When MoOBr₄(ads) on Si-terminated MoSi₂(112), tetragonal phase is calculated with r2SCAN+rVV10//rev-vdW-DF2 (remark: the same calculation in rev-vdW-DF2 missed its lab check on binding energies; the surface itself rearranges; some starts fell apart, so it may be short-lived), the harmonic Gibbs free energy of adsorption at 10 Pa and 200 °C is -2.60 eV, the harmonic Gibbs free energy of adsorption at 10 Pa and 300 °C is -2.32 eV and the harmonic Gibbs free energy of adsorption at 10 Pa and 400 °C is -2.05 eV.